Computed values

Crystal, Case, Functional, Remark, Result
bare Ge(100) in the p(2×2) buckled-dimer reconstruction, "C atom (in C2H5; bonded to 3 H and C) of reacted GaEt3 (split into C4H10Ga (on Ge) and C2H5 (on Ge)), coverage 0.78 per nm²", r2SCAN on r2SCAN+rVV10 geometries, other products may be lower, "Bader charge of C (ground state) 0.01 e; Bader charge of C (with the core hole, counting its charge) -1.10 e; adsorbate's gain of Bader electrons with the core hole (which overstates the charge transfer) 0.21"
a-Si3N4 with 4.3 NH2/nm² and 4.3 NH/nm², "C atom (in a molecule with no bond to the surface; bonded to 3 H and C) of intact adsorbed EtOH, coverage 0.86 per nm²", r2SCAN on r2SCAN+rVV10 geometries, "one small patch, and a learned potential made the glass; the surface is metastable, as it has a lower form", "Bader charge of C (ground state) 0.02 e; Bader charge of C (with the core hole, counting its charge) -1.10 e; adsorbate's gain of Bader electrons with the core hole (which overstates the charge transfer) 0.07"
"chlorinated α-Al2O3(0001), with 5.1 terminal Cl and 5.1 bridging OH per nm²", "C atom (in C4H12NSi; bonded to 2 H, N and C; one of 2 alike) of the adsorbed product of the step O-H* + SiH2(NEt2)2 → O-SiH2(NEt2)* + HNEt2, coverage 0.73 per nm²", r2SCAN on r2SCAN+rVV10 geometries, the product may have lower forms, "Bader charge of C (ground state) 0.30 e; Bader charge of C (with the core hole, counting its charge) -0.78 e; adsorbate's gain of Bader electrons with the core hole (which overstates the charge transfer) 0.16; range of the initial-state C 1s shifts over the like atoms (highest less lowest) 0.07 eV"